DFT results

DFT-HSE06 predicts that an O vacancy with added H near the interface of amorphous HfO2 on amorphous SiO2 (model 2) (1.0 Å into the amorphous HfO2 from interface 1) (remark: one site in one model; the passivant doesn't stay bonded at the defect; a nearby site is lower; a lower state of another sort isn't counted; its depth differs with its charge; this method missed its lab check) has a thermodynamic charge-state transition energy (+3/+1) measured from the valence band top of amorphous HfO2 of 2.83 eV.

DFT-PBEsol predicts that the band of the bend of OH bonded to In and Zn (the higher in wavenumber of 2 such; one mode per cell) at the reacting site before the step O-H* + O-SiH2(NEt2)* → (O)2SiH2* + HNEt2 (earlier: SiH2(NEt2)2 binds at O-H and loses NEt2 as HNEt2) on InGaZnO4 (amorphous, surface OH: 6.9 nm⁻²) (computational cell 1.2 nm² in area) (remark: such values missed their lab check in r2SCAN+rVV10; one small patch, and a learned potential made the glass) has a vibrational frequency in the harmonic approximation of 905 1/cm.

r2SCAN-D4//ωB97X-D3(BJ) gives gaseous Ru(CH3O)F4 a doublet–quartet energy difference E(doublet) − E(quartet) of 56.8 kJ/mol.

ωB97M-V/SMD//B3LYP-D4 gives the aqueous cleavage of the Al-P bond of Al(OH)2(H2O)-PH2 (a cluster model of AlP) by HBr (3 further explicit waters, etchant at 1 mol/L, its parts already together, a path on which the metal first binds the new group) (remark: this method missed its lab check; includes the metal's uptake of water; the metal may hold too few waters) a Gibbs free energy of the reactant complex relative to the separated reactants at 25 °C of -20.0 kJ/mol, a free energy of TS1 (H transfer) relative to isolated reactants at 25 °C of 20.7 kJ/mol, a Gibbs energy of the first intermediate relative to the separated reactants, with the bond whole and no new group other than water on the metal, 25 °C of -84.3 kJ/mol, a Gibbs energy at 25 °C of the second transition state, where the aluminum–bromine bond forms, referenced to infinitely separated reactants of -43.6 kJ/mol, a relative Gibbs energy ΔG of INT2 (bond uncleaved, incoming non-water group bound to the metal, 25 °C, separated reactants as zero) of -57.7 kJ/mol and a relative Gibbs energy of the post-reaction complex (25 °C, separated reactants as zero) of -86.4 kJ/mol.